Computed values

Formula  Symmetry  Functional  Result
Pd8GeP2  No. 12  r2SCAN  mean Bader charge (Pd) -0.08 e; mean Bader charge (Ge) 0.47 e; mean Bader charge (P) 0.08 e
Sc3TiAl8  No. 160  r2SCAN  mean Bader charge (Sc) 1.36 e; mean Bader charge (Ti) 0.90 e; mean Bader charge (Al) -0.62 e
BaSrZnTe3  No. 62  r²SCAN+rVV10  mean Bader charge (Ba) 1.41 e; mean Bader charge (Sr) 1.49 e; mean Bader charge (Zn) 0.54 e; mean Bader charge (Te) -1.15 e
Cu3Au12Zn  No. 123  r2SCAN  mean Bader charge (Cu) 0.42 e; mean Bader charge (Au) -0.16 e; mean Bader charge (Zn) 0.71 e
MgTi2Pd3  No. 123  r2SCAN  mean Bader charge (Mg) 1.56 e; mean Bader charge (Ti) 1.31 e; mean Bader charge (Pd) -1.40 e
Ba3Rh(CN)3  P63/m  r2SCAN  mean Bader charge (Ba) 1.46 e; mean Bader charge (Rh) -0.34 e; mean Bader charge (C) 0.31 e; mean Bader charge (N) -1.66 e
chromium vanadate  No. 13  r²SCAN+U  mean Bader charge (Cr) 1.94 e; mean Bader charge (V) 2.40 e; mean Bader charge (O) -1.08 e
NaCuMgF6  No. 149  r2SCAN  mean Bader charge (Na) 0.92 e; mean Bader charge (Cu) 1.75 e; mean Bader charge (Mg) 1.79 e; mean Bader charge (F) -0.74 e
LiCrZrS4  Imma  r2SCAN  mean Bader charge (Li) 0.89 e; mean Bader charge (Cr) 1.43 e; mean Bader charge (Zr) 2.24 e; mean Bader charge (S) -1.14 e
ErRh3Si2  No. 191  r2SCAN  mean Bader charge (Er) 1.77 e; mean Bader charge (Rh) -0.99 e; mean Bader charge (Si) 0.60 e
TaFeNi  No. 74  r2SCAN  mean Bader charge (Ta) 0.89 e; mean Bader charge (Fe) -0.23 e; mean Bader charge (Ni) -0.66 e
Y4CTeSe2  No. 10  r2SCAN  mean Bader charge (Y) 1.74 e; mean Bader charge (C) -2.42 e; mean Bader charge (Te) -1.46 e; mean Bader charge (Se) -1.54 e
Tl3V5O14  P31m  r2SCAN  mean Bader charge (Tl) 0.87 e; mean Bader charge (V) 2.29 e; mean Bader charge (O) -1.00 e
CaTiPt  No. 129  r2SCAN  mean Bader charge (Ca) 1.36 e; mean Bader charge (Ti) 1.34 e; mean Bader charge (Pt) -2.70 e
Na3Li4Sn2  No. 164  r2SCAN  mean Bader charge (Na) 0.74 e; mean Bader charge (Li) 0.85 e; mean Bader charge (Sn) -2.81 e
Mg3Ag3Ga2  No. 189  r2SCAN  mean Bader charge (Mg) 1.57 e; mean Bader charge (Ag) -0.81 e; mean Bader charge (Ga) -1.14 e
Cr2TiSe6  No. 12  r²SCAN+rVV10  mean Bader charge (Cr) 1.20 e; mean Bader charge (Ti) 1.69 e; mean Bader charge (Se) -0.68 e
BaAl2Ge2  No. 139  r2SCAN  mean Bader charge (Ba) 1.32 e; mean Bader charge (Al) 1.68 e; mean Bader charge (Ge) -2.35 e
Ag2ZnGaS4  No. 82  r2SCAN  mean Bader charge (Ag) 0.49 e; mean Bader charge (Zn) 0.96 e; mean Bader charge (Ga) 1.32 e; mean Bader charge (S) -0.81 e
TiPd2Zn2In  No. 164  r2SCAN  mean Bader charge (Ti) 1.37 e; mean Bader charge (Pd) -0.90 e; mean Bader charge (Zn) 0.11 e; mean Bader charge (In) 0.21 e
Ba3IrIn3  No. 12  r2SCAN  mean Bader charge (Ba) 1.13 e; mean Bader charge (Ir) -1.50 e; mean Bader charge (In) -0.63 e
Zn2CoCl6  No. 15  r²SCAN+U+rVV10  mean Bader charge (Zn) 1.18 e; mean Bader charge (Co) 1.25 e; mean Bader charge (Cl) -0.60 e
AgPtTeO6  No. 15  r2SCAN  mean Bader charge (Ag) 1.11 e; mean Bader charge (Pt) 1.69 e; mean Bader charge (Te) 3.30 e; mean Bader charge (O) -1.02 e
C6H7Br2NO  No. 14  r²SCAN+rVV10  mean Bader charge (C) 0.26 e; mean Bader charge (H) 0.15 e; mean Bader charge (O) -1.15 e; mean Bader charge (N) -1.33 e; mean Bader charge (Br) -0.06 e
Sr2AuRhO6  No. 12  r2SCAN  mean Bader charge (Sr) 1.63 e; mean Bader charge (Au) 1.11 e; mean Bader charge (Rh) 1.81 e; mean Bader charge (O) -1.03 e
CrGeTe3  R-3  r²SCAN+rVV10  mean Bader charge (Cr) 1.01 e; mean Bader charge (Ge) 0.30 e; mean Bader charge (Te) -0.44 e
Rb2Cu2ThSe4  No. 12  r²SCAN+rVV10  mean Bader charge (Rb) 0.79 e; mean Bader charge (Cu) 0.35 e; mean Bader charge (Th) 2.18 e; mean Bader charge (Se) -1.11 e
CsCaYI6  No. 163  r²SCAN+rVV10  mean Bader charge (Cs) 0.84 e; mean Bader charge (Ca) 1.53 e; mean Bader charge (Y) 2.00 e; mean Bader charge (I) -0.73 e
SrYMg2  No. 123  r2SCAN  mean Bader charge (Sr) 1.10 e; mean Bader charge (Y) 0.98 e; mean Bader charge (Mg) -1.04 e
Ca2RhPt3Si4  P-4m2  r2SCAN  mean Bader charge (Ca) 1.42 e; mean Bader charge (Rh) -0.77 e; mean Bader charge (Pt) -1.86 e; mean Bader charge (Si) 0.88 e
IrAl4Ge  No. 141  r2SCAN  mean Bader charge (Ir) -4.96 e; mean Bader charge (Al) 1.87 e; mean Bader charge (Ge) -2.54 e
K5AlW6O22  No. 5  r2SCAN  mean Bader charge (K) 0.89 e; mean Bader charge (Al) 2.58 e; mean Bader charge (W) 3.04 e; mean Bader charge (O) -1.15 e